When the reaction Si-H* + BuSH → Si-SBu* + H2 (BuSH = butanethiol) on H–Si(110) (every top-layer Si singly H-terminated) (1.25 nm² cell) is calculated with optB88-vdW//r2SCAN+rVV10 (remark: r2SCAN+rVV10 missed its lab check on barriers), the energy barrier with respect to the adsorbed state is 1.80 eV and the ΔETS (vs. separated reactants) is 1.28 eV.

When the reaction O-H* + SiH(NMe2)3 → O-Si(NMe2)3* + H2 (SiH(NMe2)3 = tris(dimethylamino)silane) on amorphous SiO2 with 4.1 OH per nm² (1.45 nm² cell) is calculated with r2SCAN+rVV10 (remark: this method missed its lab check on barriers; one patch of a glass that a learned potential made; the slab has a lower form), the energy barrier with respect to the adsorbed state is 1.54 eV and the ΔETS (vs. separated reactants) is 0.28 eV.